First-principles data

Task: estimate the r2SCAN meta-GGA result for zirconium-site carbon in HfZrO4 (HZO) (P-1) (alloy with an ordered atomic arrangement) (remark: this charge state isn't settled).
Answer: closest carbon–oxygen distance, charge state 0 1.28 Å, C off-site displacement, q = 0 1.30 Å, closest carbon–oxygen distance, charge state -1 1.37 Å and C off-site displacement, q = -1 1.03 Å

Task: estimate the DD-RSH-CAM result for an interstitial carbon atom in alpha-alumina.
Answer: closest carbon–oxygen distance, charge state +4 1.27 Å, closest carbon–oxygen distance, charge state +2 1.44 Å, closest carbon–oxygen distance, charge state 0 1.28 Å, closest carbon–oxygen distance, charge state -1 1.36 Å and closest carbon–oxygen distance, charge state -2 1.48 Å

Task: estimate the HSE06 hybrid DFT result for oxygen-site carbon in rhombohedral barium titanate (R3m) (remark: this charge state isn't settled).
Answer: closest carbon–oxygen distance, charge state +6 1.27 Å, C off-site displacement, q = +6 2.97 Å, closest carbon–oxygen distance, charge state +4 1.27 Å, C off-site displacement, q = +4 0.93 Å, closest carbon–oxygen distance, charge state +1 1.37 Å and C off-site displacement, q = +1 0.29 Å

Task: estimate the HSE06 hybrid DFT result for germanium-site carbon in quartz-type germanium dioxide (remark: this charge state isn't settled).
Answer: closest carbon–oxygen distance, charge state +4 1.16 Å, C off-site displacement, q = +4 1.31 Å, closest carbon–oxygen distance, charge state +3 1.27 Å, C off-site displacement, q = +3 0.65 Å, closest carbon–oxygen distance, charge state +2 1.25 Å and C off-site displacement, q = +2 0.78 Å